Simulation summary

Within r2SCAN+U, CaFe3O(PO4)3 (space group P21/m) is found to have a calculated band gap of 2.34 eV.
magnesium copper germanide (Mg2Cu3Ge) (space group #213) was studied in r²SCAN, where its calculated band gap equals 0.00 eV.
lead cadmium bromide (PbCdBr4) (space group #13) was studied in HSE06, where its calculated band gap equals 3.47 eV.
Sc2Te2S (space group #166) was studied in HSE06, where its calculated band gap equals 0.61 eV.
zinc tantalum oxide (Zn2Ta2O7) (space group #12) was studied in HSE06, where its calculated band gap equals 5.13 eV.
Within HSE06, Ge2NbOF7 (space group Pc) is found to have a calculated band gap of 4.47 eV.
Mg9Sr2K16NF35 (space group #44) was studied in HSE06, where its calculated band gap equals 3.17 eV.
barium manganese tin germanide (Ba9MnSn8Ge9) (space group #160) was studied in r²SCAN, where its calculated band gap equals 0.00 eV.